Formula	Space group	Method	Result
Y₂TaNbN₄O₂	Pm, No. 6	HSE06	formation energy from the elements -2.01 eV per atom
RbIn₃I₄	Cmmm, No. 65	AM05	bulk modulus K 14 GPa